Formula & Symmetry & Case & Functional & Remark & Result \\
\hline
SnTi$_2$TaSe$_8$ & P3m1 & - & OFR2 & - & density of states within about 0.4 eV of the Fermi level 0.355 states/eV per atom \\
Ti$_7$HfC$_2$N$_2$ & Pmm2 & oxygen atom occupying a nitrogen lattice site (O$_\text{N}$) (next to 2 Hf and 4 Ti), 1/6 substitution & PBEsol & - & substitution energy -1.50 eV \\
Au$_4$Pd$_4$Cr & I4/mmm & - & r2SCAN & not the ground state & volume 16.0 Å³ per atom \\
half-Heusler PbPtHf & F$\bar{4}$3m & - & PET-MAD-S 1.6 (machine-learned potential) & without LO-TO splitting & highest zone-center phonon frequency 151 cm⁻¹ \\
La3Bi2Se & P-3m1 & - & HSE03 & - & density of states within about 0.2 eV of the Fermi level 0.309 states/eV per atom \\
V8Ni & I4/mmm & (100) surface, 8.7 Å film & PBEsol & doubtful: the cells may be in different spin or electronic states, so their differences needn't come from the stated change & surface energy 3.25 J/m² \\
InNiPtHf & - & (110)-cut slab, ~9 Å thick, outermost In replaced by Cd & rMS-RPBEl & - & work function 4.07 eV \\
LuLiS$_2$ (001) & I4$_1$/amd & 8.1 Å thick film & r²SCAN+D3(BJ) & - & surface energy 0.78 J/m² \\
GaInSTe & R3m & ultrathin sheet, layer number N = 1 & HSE06+D3 & - & calculated smallest direct gap 2.353 eV; hole mass (harmonic mean over directions) 0.206 m_e \\
Mg$_3$Ca$_2$SrO$_6$ & C2/m & - & HSE06 & - & formation energy -2.74 eV per atom \\
SnRbCl$_3$ (100) & P2$_1$/m & 5.5 Å thick film & PBEsol+D3 & - & electron affinity 2.72 eV \\
MoVTa & Imma & - & r2SCAN & - & mean distance from Mo to its 6 nearest neighbours 2.565 Å \\